Calculations on zinc-blende-type GaN alloyed with Sr and Hf at cation fractions of 8.33% and 8.33%, respectively (zero external stress, random alloy modelled by one Ga40Sr4Hf4N48 SQS) with r²SCAN (remark: not checked against measurements) yield an a-axis lattice parameter of 4.616 Å.